Computed values

| Crystal | System | Functional | Remark | ¹⁷O quadrupolar coupling constant C_Q [MHz] |
|---|---|---|---|---|
| low-density amorphous InGaZnO4 (5.53 g/cm³) | O atom (bonded to 2 In and 1 Ga; 3.48 Å from the defect) at interstitial H (charge -1; as H on metal; nearest metals In at 1.8 Å, In at 2.0 Å, In at 3.3 Å, Zn at 3.4 Å and Ga at 3.4 Å) | HSE06 on r2SCAN geometries | such values missed their lab check; a learned potential made the glass; usually not the lowest form at this charge | 5.24 |